Simulation summary

## Y3Zn9Ga2 (space group Immm)
r2SCAN meta-GGA results
ħω_p (intraband, unscreened): 4.22 eV
minimum unscreened plasma energy over polarizations: 3.53 eV
energy of the lowest plasmon mode: 13.68 eV
plasmonic quality factor −ε1/ε2 at 633 nm: 0.31
solar absorptivity of the opaque material: 36 %
T_vis of a 10 nm film: 23 %